Computed values

| compound | space group | system | functional | remark | result |
|---|---|---|---|---|---|
| orthorhombic SnMgAsP | I2_12_12_1 | - | Boltzmann equation in r2SCAN+rVV10 | - | coherence fraction κC/(κP + κC) at 300 K from r2SCAN BTE calculations 0.64 %; ratio of largest to smallest principal lattice thermal conductivity at 300 K from the phonon Boltzmann equation at the r²SCAN level 1.08; lowest directional κL at 300 K (r2SCAN, phonon BTE) 12.23 W/(m K); ⟨Γ/ω⟩ (phonon BTE, r2SCAN, 300 K) 0.84 %; directionally averaged lattice thermal conductivity κL at 300 K from the r2SCAN phonon BTE 12.75 W/(m K); orientationally averaged lattice contribution to the thermal conductivity for a crystallite size of 20 nm at 300 K (vdW-corrected r2SCAN) 2.4 W/(m K) |
| tetragonal magnesium tantalum nitride (MgTaN2) | I4_1/amd | - | r2SCAN, with independent particles | - | extinction coefficient κ of the film at a wavelength of 193 nm 1.43; n_film(193 nm) 2.41 |
| monoclinic lead dysprosium tantalum oxide (Pb2DyTaO6) | P2_1/c | - | r²SCAN | - | ΔEf -2.61 eV atom⁻¹ |
| orthorhombic IrZnSbS2 | Pca2_1 | - | G0W0 from r2SCAN | - | computed minimum direct gap minus fundamental gap from G0W0, excluding exciton binding 0.25 eV |
| monoclinic Ga2NiDy2Sr4O11 | C2/m | - | HSE06 | 4f levels left out | computed band gap Eg 4.23 eV |
| orthorhombic ScBO3 | Cmcm | - | r²SCAN | - | shear modulus μ 64 GPa; Young's modulus 169 GPa |
| (230)-oriented orthorhombic In2ZnGeN4 surface | Pmn2_1 | - | r2SCAN+rVV10 | - | surface energy γ 1.76 J/m² |
| K2YO2 | P-3m1 | (0001) surface | r²SCAN | - | surface energy γ 0.34 J/m² |
| cubic lutetium gold silicide (LuAuSi) | F-43m | carriers: holes | PBEsol, with the gap widened to HSE06's | - | high-frequency dielectric constant with the band gap corrected to the HSE06 value 19.5; ε_static (Eg widened to the HSE06 value) 20.4 |
| CuPt2AuO6 | Cmmm | - | r2SCAN+U | the magnetic order is undecided | net magnetic moment μ 0.06 μB per atom |
| In4SeS4 | C2/m | - | r2SCAN+rVV10 | - | mean atomic volume 23.0 Å3/atom |
| tetragonal Pt2LaB2C | I4/mmm | - | r²SCAN | - | shear modulus μ 80 GPa; Young's modulus 212 GPa |
| InMoO4 | Cmmm | - | Boltzmann equation in r2SCAN+U | without scattering by spins | r2SCAN+U Boltzmann-transport phonon thermal conductivity anisotropy factor (highest/lowest direction) at T = 300 K 2.87; lowest directional κL at 300 K (r2SCAN+U, phonon BTE) 9.74 W/(m K); average lattice thermal conductivity at 300 K (r2SCAN+U) 17.31 W/(m K) |
| tetragonal scandium titanium hydride (ScTiH3) | P4/nmm | - | r²SCAN | the magnetic order is undecided | maximum on-site magnetic moment 0.22 Bohr magnetons; saturation magnetisation μ_0M_s 0.00 T; absolute DOS spin polarization at EF 0.00 %; E(lowest non-FM order) − E(FM) -2 meV per magnetic atom |
| (110)-oriented tetragonal Nb-W compound Nb3W surface | P4/mmm | - | r²SCAN | - | surface energy γ 2.49 J/m² |
| Cr3Mn2Cu2Al3Si8 | P4/mmm | - | r2SCAN, with independent particles | - | extinction coefficient κ of the film at a wavelength of 365 nm 2.22; n_film(365 nm) 4.19 |
| trigonal bismuth antimonide (Bi13Sb2) | P-3m1 | - | r2SCAN+rVV10 | - | density 9.63 g/cm3; decomposition energy ΔEd (compound minus competing phases) 59 meV per atom; atomization energy per atom 2.52 eV atom⁻¹; density of states at the Fermi energy 0.57 per eV per atom |
| cubic barium mercury titanium oxide (BaHg3Ti4O12) | Im-3 | - | r²SCAN | - | net magnetic moment μ 0.00 μB per atom |
| NaBC | P63/mmc | - | r²SCAN | - | density 2.68 g/cm3; decomposition energy ΔEd (compound minus competing phases) 24 meV per atom; atomization energy per atom 5.08 eV atom⁻¹ |
| monoclinic cesium gallium aluminum selenide (Cs2GaAlSe4) | C2 | - | Meep, on r2SCAN with the gap of HSE06 | - | wire-grid extinction ratio (ER) at λ = 193 nm 33.3 dB; wire grid polarizer transmission (193 nm) 24 % |
| tetragonal Sn5Ir4Hf4MgLi6 | I-4 | - | r²SCAN | - | ΔEf -0.59 eV atom⁻¹ |
| MoSe2 | P63/mmc | carriers: holes | PBEsol, with the gap widened to HSE06's | - | high-frequency dielectric constant with the band gap corrected to the HSE06 value 12.9; ε_static (Eg widened to the HSE06 value) 13.4 |
| tetragonal Mn-Co-Ni compound MnCoNi2 | P4/mmm | - | r²SCAN | - | shear modulus μ 82 GPa; Young's modulus 213 GPa |
| orthorhombic magnesium molybdenum rhenium oxide (Mg2MoRe2O12) | Pbcn | without spin polarization | r²SCAN | - | mean atomic volume 17.0 Å3/atom |